DFT results

| formula | system | theory | remark | result |
|---|---|---|---|---|
| dimerized Si(100) slab (2×1 reconstruction, one terminal H per dimer atom) | band of the Si-H stretch of SiH bonded to three Si (2 modes per cell) at the reacting site after the step Si-H* + Hf(NEtMe)4 → Si-Hf(NEtMe)3* + HNEtMe, 1.2 nm² supercell | r²SCAN+rVV10 | the product may have lower forms | mean harmonic wavenumber weighted by IR intensity 2133 cm^-1; fundamental frequency in the Morse oscillator model 2052 cm^-1; harmonic frequency with H replaced by D 1534 cm^-1 |
| low quartz (silica) | oxygen self-interstitial neighboring a hydrogen interstitial, charge +1, C1 symmetry, local vibrational mode: the 3rd highest of 3, mainly a stretch of O-O, in a phonon gap | PBEsol at r²SCAN's lattice | its lab check passed, but had no case like this; may lie within the host's longitudinal optical band | wave number within the harmonic approximation 890 cm^-1 |